Simulation summary

Ca₆Pt₂In in #71 | r²SCAN | bulk modulus B 38 GPa
cotunnite-type MnF₂ in #62 | r2SCAN+U | bulk modulus B 85 GPa; vs measured: MnF2 (rutile, P42/mnm): bulk modulus = 88.8 GPa (300 K, adiabatic, Hill average of single-crystal constants, pulse ultrasonic)
Ni₃AuN in #221 | r²SCAN | bulk modulus B 223 GPa
Na₂NiCrF₇ in #74 | r2SCAN+U | bulk modulus B 68 GPa
LaIrAl₄ in #51 | r²SCAN | bulk modulus B 100 GPa
K₃RuO₃ in #63 | r²SCAN | bulk modulus B 35 GPa
BaRu₂BP in #107 | r²SCAN | bulk modulus B 95 GPa
CdInSbS in R3m | r2SCAN+rVV10 | bulk modulus B 50 GPa
Ta10Al6B in P-31m | r²SCAN | bulk modulus B 190 GPa
Sc₂Ni₃ in #64 | r²SCAN | bulk modulus B 130 GPa
La8Cu2In in C2/m | r²SCAN | bulk modulus B 36 GPa
Ba₃PtAs₄ in #71 | r2SCAN+rVV10 | bulk modulus B 52 GPa
C₁₁H₇ClN₄O in #2 | r2SCAN+rVV10 | bulk modulus B 15 GPa
CH₅NaO₆P₂ in #14 | r2SCAN+rVV10 | bulk modulus B 28 GPa
Sr3Au9In2 in Immm | r²SCAN | bulk modulus B 78 GPa
Rh₄Pt in #71 | r²SCAN | bulk modulus B 282 GPa
Ta4Cu3 in P6/mmm | r²SCAN | bulk modulus B 201 GPa
La₄GeAs₂S in #10 | r2SCAN+rVV10 | bulk modulus B 70 GPa
LaAuOSe in #67 | r²SCAN | bulk modulus B 78 GPa
Sc₄C₂F in #166 | r²SCAN | bulk modulus B 96 GPa
KAuBr₄ in #14 | r2SCAN+rVV10 | bulk modulus B 16 GPa
Rb2AgIrCl6 in Fm-3m | r2SCAN+rVV10 | bulk modulus B 41 GPa
Cu₂InSe₃ in #9 | r²SCAN | bulk modulus B 66 GPa
paracelsian-type SrGa₂Si₂O₈ | r²SCAN | bulk modulus B 77 GPa
Ta₃Mo₅ in #166 | r²SCAN | bulk modulus B 250 GPa
Sc₃MgAl₁₂ in #123 | r²SCAN | bulk modulus B 89 GPa
Cu2Cr3SbS8 in R-3m | r²SCAN | bulk modulus B 93 GPa
RhIr₂Al₃ in #123 | r²SCAN | bulk modulus B 240 GPa
Ti₄FePd₃ in #123 | r²SCAN | bulk modulus B 153 GPa
LaV(PO4)2 in C2 | r2SCAN+U | bulk modulus B 95 GPa
Fe₂VS₃ in #11 | r2SCAN+rVV10 | bulk modulus B 36 GPa
Ca₂ZnO₃ in #36 | r²SCAN | bulk modulus B 101 GPa